Within PBEsol ΔSCF on r2SCAN+rVV10 geometries, an Al atom (in C6H14AlO2; bonded to 2 O, and to 3 O of the surface) of the adsorbed product of the step O-H* + Al(OiPr)3 → O-Al(OiPr)2* + iPrOH on hydroxylated alpha-phase Al2O3 (0001) with 15.3 × 10¹⁴ bridging OH groups per cm² (θ = 0.73 nm⁻²) (remark: its lab check passed, but had no case like this; the product may have lower forms) is found to have a binding energy offset of the aluminum 2p3/2 photoemission peak from the substrate's own peak of 0.42 eV.